When Cl randomly substituted for N in TaN (tantalum nitride) (space group Fm-3m) (5.8 per 100 lattice sites, or 12% of the N sites) is calculated with PBEsol (remark: the perfect host distorts too; the lattice partly rebuilt itself on relaxing; a cell changed shape, which a film might not allow), the electronic density of states at the Fermi energy, N(EF) is 0.31 states/(eV atom).
When Ge randomly substituted for Si in CoSi (cobalt monosilicide) (space group P213) (3.1 per 100 lattice sites, or 6% of the Si sites) is calculated with r²SCAN on PBEsol geometries, the approximate percentage of the projected density of states at EF on Co atoms is 97 %, the approximate percentage of the projected density of states at EF on Si atoms is 2 % and the approximate percentage of the projected density of states at EF on Ge atoms is 1 %.
When a beryllium substitutional on gallium in ordered Ga0.125Al0.875N (space group Cm) (an ordered alloy) is calculated with DD-RSH-CAM (remark: this method missed its lab check on levels), the luminescence band width at 300 K for capture of an electron by the defect with charge 0 is 0.73 eV.
We ran r²SCAN+rVV10 on the reaction Si-O + H2O → Si-OH + H-O of one molecule with one Si-O bond in a-Y2Si2O7 (at one 1.64 Å bond picked as typical, with the attacked Si bonded to 4 O, and the leaving O to 1 Si and 2 Y at angles of 97° and 124° to the bond, before the molecule comes) (remark: a learned potential made the glass) and found that its Bader effective charge of the Si being attacked is 3.22 e and its q_Bader(leaving O) is -1.54 e.